Computed values

beta-Ti4Bi2O11, biaxially strained by +2% in the (001) plane, cell otherwise fixed
functional: HSE06 hybrid DFT
theoretical band gap: 3.52 eV
expt.: unstrained Ti4Bi2O11 (monoclinic, C2/c): optical gap = 3.24 eV (powder, UV-Vis diffuse reflectance)

BaSrCu4 in Immm
functional: HSE06 hybrid DFT
remark: without LO-TO splitting
highest zone-center phonon frequency: 153 cm⁻¹

CaB2HfO6 in R-3c
functional: r2SCAN meta-GGA
volume: 11.3 Å³ per atom

Sn2CdBeAs4 in I-42m
functional: GGA-PBEsol
formation energy: -0.12 eV per atom